First-principles data

| crystal | space group | method | computed band gap [eV] |
|---|---|---|---|
| TaS2Cl2 | C2/m | HSE06+D3 | 2.15 |